Crystal & Symmetry & Case & Functional & Atomic volume [Å3/atom] \\
\hline
orthorhombic Zn$_{2}$Al$_{2}$O$_{5}$ & Ima2 & - & r²SCAN & 9.8 \\
monoclinic MgZn$_{3}$S$_{4}$ & C2/m & - & LDA & 15.9 \\
monoclinic La$_{2}$HfZn$_{3}$In$_{6}$ & C2/m & - & r²SCAN & 23.3 \\
tetragonal CdSb$_{2}$ & P4$_{3}$2$_{1}$2 & - & PET-OMAD-S+D3(BJ) (machine-learned potential) & 33.6 \\
HfGe & P63/mmc & started as wurtzite & GGA-PBEsol & 23.9 \\
monoclinic CdInGaSe$_{2}$Te$_{2}$ & C2 & under 4 GPa & HSE & 28.2 \\
rhombohedral CaHfSb$_{2}$ & R3m & - & HSE12 & 28.4 \\
tetragonal Cs$_{2}$SeI$_{4}$ & I4/mmm & - & HISS & 52.7 \\
trigonal Ta$_{2}$Hf$_{3}$VC$_{3}$ & P3m1 & - & HSE & 14.5 \\
tetragonal Sr$_{2}$MgCrO$_{6}$ & I4/m & - & r²SCAN & 11.5 \\
trigonal Hf$_{4}$V$_{2}$CN & P$\bar{3}$m1 & - & GGA-PBEsol & 15.2 \\
trigonal Be$_{4}$CdZn$_{3}$Se$_{8}$ & P3m1 & - & GGA-PBEsol & 20.2 \\